DFT results

Within HSE12s, Ni2 Si2 Zr1 [I4/mmm] ((110) in-plane biaxial strain of -2.25%) is found to have a theoretical energy band gap of 0.00 eV.